First-principles data

Formula	Symmetry	System	Functional	Remark	Result
ferroelectric lithium metatantalate	R3c	C(O), in the growth limit that most favours this defect	r²SCAN with HSE06 band edges	further charges may be stable	formation energy E_f of the defect with charge +1 for a Fermi level at the top of the valence band 1.54 eV
tetragonal titanium aluminide (101) on a rhombohedral BiAlO3(11-20) substrate	-	-	r²SCAN+rVV10	this method failed a lab check: work of separation	work of separation per unit area 2.73 J m-2
hexagonal Hf3NiAu2Al3	P-62m	197Au Mössbauer effect	DFT-r2SCAN	-	Au quadrupole splitting -1.96 mm/s; V_zz(Au) -18.5 ×10²¹ V/m²; Au-site field-gradient asymmetry parameter 0.00
monoclinic Cs3AuHCl	P21/m	-	r²SCAN+rVV10	-	V_zz(Au) 0.65 ×10²¹ V/m²; Au-site field-gradient asymmetry parameter 0.89; modulus of the gold nuclear quadrupole coupling e²Qq/h 8.65 MHz; highest Au NQR frequency 4.86 MHz
monoclinic Bi2MnTeO8	C2/m	-	r²SCAN+U	-	energy above the hull (EAH) 151 meV/atom; N(E_F) 0.13 per eV per atom; Sommerfeld constant without mass enhancement 3.6 mJ/(mol K²); density ρ 7.40 g/cm3; formation enthalpy with spin-orbit coupling -1.237 eV per atom
KBa2CeF8	I-4m2	-	DFT-HSE06	-	theoretical E_g^dir 4.78 eV
cubic SiAs4Se8	F-43m	Se(As)	DFT-HSE06	-	(1+/0) defect level above the top of the valence band 0.63 eV; donor ionization energy (1+/0) 0.40 eV; acceptor ionization energy (0/1-) 0.78 eV; (0/1-) defect level below the bottom of the conduction band 0.25 eV
orthorhombic Sm3NS3	Pnma	-	DFT-r2SCAN	-	hole Fröhlich coupling constant 1.81; binding energy of the hole polaron 78 meV; polaron mass for holes 1.8 m_0
tetragonal Nb2VFe	P4/mmm	-	r²SCAN + SOC	-	orbital moment μ_L of Fe for spins parallel to the c axis 0.034 Bohr magnetons; orbital moment per Fe atom (M ∥ a) 0.033 Bohr magnetons
cubic calcium copper titanium oxide	Im-3	evaluated at temperature T = 300 K	DFT-r2SCAN	-	median mean free path of heat-carrying phonons 14 nm; median phonon group velocity (heat-carrying modes) 4.0 km s⁻¹; τ_median of heat-conducting phonons 3.6 ps
tetragonal Li2HgSnSe4	I-42m	-	r²SCAN+rVV10	-	modulus of the mercury nuclear quadrupole coupling e²Qq/h 44.2 MHz; highest Hg NQR frequency 22.1 MHz
orthorhombic potassium triniobate	Cmcm	O(i)	r²SCAN with HSE06 band edges	-	peak emission energy E_em for electron capture at charge +1 (if radiative) 1.06 eV
film of tetragonal cadmium diarsenide (100) on cubic zinc selenide (111)A	-	-	r²SCAN+rVV10 with HSE06 band edges	-	valence-band offset (CdAs2 minus ZnSe) 1.03 eV; conduction-band offset (CdAs2 minus ZnSe) -0.40 eV
orthorhombic HgZnNi2F8	Cmmm	-	r²SCAN+U	-	V_zz(Hg) 11.4 ×10²¹ V/m²; Hg-site field-gradient asymmetry parameter 0.09; modulus of the mercury nuclear quadrupole coupling e²Qq/h 107 MHz; highest Hg NQR frequency 53.3 MHz
orthorhombic MoFe5Pt6	Immm	-	DFT-r2SCAN	-	V_zz(Mo) -1.32 ×10²¹ V/m²; Mo-site field-gradient asymmetry parameter 0.07; modulus of the molybdenum nuclear quadrupole coupling e²Qq/h 0.700 MHz; highest Mo NQR frequency 0.210 MHz
beta-trisilicon tetranitride	P63/m	Ta(i), in the growth limit that most favours this defect	r²SCAN with HSE06 band edges	-	formation energy E_f of the defect with charge +5 for a Fermi level at the top of the valence band 1.04 eV; formation energy E_f of the defect with charge +4 for a Fermi level at the top of the valence band 0.18 eV; formation energy E_f of the defect with charge +3 for a Fermi level at the top of the valence band 0.22 eV; formation energy E_f of the defect with charge +2 for a Fermi level at the top of the valence band 0.95 eV
trigonal CsIrPbH6	P3m1	-	DFT-r2SCAN	-	V_zz(Ir) -8.01 ×10²¹ V/m²; Ir-site field-gradient asymmetry parameter 0.00
SrLaNb2O8	I-4	-	DFT-HSE06	-	maximum magnitude of the atomic-sphere moment μ(O) 0.37 Bohr magnetons
SrAg2SiSe3S	P1	-	r²SCAN+rVV10	-	rms displacement u_rms of Ag along [100] at T = 298 K 0.168 angstrom; rms vibrational amplitude of Ag in the b direction at 298 K 0.169 angstrom; Ag c-axis RMS displacement at 298 K 0.174 angstrom; rms displacement u_rms of Sr along [100] at T = 298 K 0.133 angstrom; rms vibrational amplitude of Sr in the b direction at 298 K 0.126 angstrom; Sr c-axis RMS displacement at 298 K 0.125 angstrom
CuAl3Se5	P1	-	DFT-r2SCAN	-	√⟨u²⟩ per Cartesian component for Cu at 0 K 0.055 angstrom; √⟨u²⟩ per Cartesian component for Al at 0 K 0.053 angstrom; √⟨u²⟩ per Cartesian component for Se at 0 K 0.043 angstrom
MnScInTe3	P21/m	-	r²SCAN + SOC	-	Mn orbital moment for magnetization along [2 0 −1] 0.043 Bohr magnetons; Sc orbital moment for magnetization along [2 0 −1] 0.002 Bohr magnetons; m_orb(Mn) for M ∥ b 0.038 Bohr magnetons; m_orb(Sc) for M ∥ b 0.002 Bohr magnetons
HfTi4Al	Cmmm	-	r²SCAN + SOC	-	magneto-crystalline anisotropy energy density K_MCA 0.31 MJ/m³; magneto-crystalline anisotropy energy E_MCA 0.10 meV per magnetic atom
Ge3As2Se6	R-3m	-	HSE06 + SOC	-	undoped electrical conductivity over relaxation time along the c axis at room temperature 2.9e-05 ×10¹⁸ per Ω m s; undoped electrical conductivity over relaxation time along the c axis at 600 K 0.011 ×10¹⁸ per Ω m s; undoped electrical conductivity over relaxation time along the c axis at 900 K 0.17 ×10¹⁸ per Ω m s
cubic ScZrF6	Fm-3m	-	DFT-HSE06	-	maximum magnitude of the atomic-sphere moment μ(Zr) 0.50 Bohr magnetons
tetragonal Hf5Fe4Ir	P4/mmm	193Ir Mössbauer effect	DFT-r2SCAN	-	Ir quadrupole splitting -1.37 mm/s; V_zz(Ir) -8.50 ×10²¹ V/m²; Ir-site field-gradient asymmetry parameter 0.54
hexagonal LaCuO2	P63/mmc	valence-band holes	HSE06 + SOC	-	thermopower S with 1e+18 carriers/cm³ at room temperature 763 μV K⁻¹; thermopower S with 1e+19 carriers/cm³ at room temperature 565 μV K⁻¹; thermopower S with 1e+20 carriers/cm³ at room temperature 367 μV K⁻¹; thermopower S with 1e+21 carriers/cm³ at room temperature 174 μV K⁻¹
orthorhombic SrPtCuIn5	Imm2	-	DFT-r2SCAN	-	V_zz(Pt) 2.15 ×10²¹ V/m²; Pt-site field-gradient asymmetry parameter 0.33
tetragonal MnCoSi2	P4/mmm	-	r²SCAN + SOC	-	orbital moment per Co atom (M ∥ a) 0.012 Bohr magnetons
CeMgCu2	P63/mmc	-	DFT-r2SCAN	-	Mg-site field-gradient asymmetry parameter 0.04; Cu-site field-gradient asymmetry parameter 0.26
hexagonal zinc monoxide	P63mc	C(O), Wyckoff position 2b at (1/3, 2/3, 0.96), growth conditions that minimize the defect formation energy	r²SCAN with HSE06 band edges	-	formation energy E_f of the defect with charge +4 for a Fermi level at the top of the valence band -0.41 eV; formation energy E_f of the defect with charge +3 for a Fermi level at the top of the valence band 0.38 eV
cubic Ba3Ta4O12	Im-3m	-	DFT-r2SCAN	-	absorption cross section per particle volume (C_abs/V) for a small sphere immersed in water, 400 to 700 nm 2.0 μm²/μm³; absorption cross section per particle volume (C_abs/V) for a small sphere immersed in water, 700 to 1350 nm 43 μm²/μm³
monoclinic Sr2Ir2Ge	C2/c	-	DFT-r2SCAN	-	modulus of the iridium nuclear quadrupole coupling e²Qq/h 421 MHz; highest Ir NQR frequency 227 MHz